compound	space group	method	result
Hf5NiSb3	P63/mcm	r²SCAN	E_form -0.6 eV atom⁻¹
Na2GeO3	#36	Boltzmann equation in r2SCAN	relative coherence contribution to the lattice thermal conductivity at 300 K (BTE, r2SCAN) 8.00 %; ratio of κL in the most conductive direction to that in the least conductive at 300 K (Boltzmann transport, r²SCAN) 1.43; κ_lat along the lowest-conductivity axis (T = 300 K, BTE, r²SCAN) 4.31 W m-1 K-1; mean relative phonon linewidth at 300 K (BTE, r2SCAN) 2.70 %; avg. lattice thermal conductivity (LTC) at 300 K with the r2SCAN meta-GGA 5 W m-1 K-1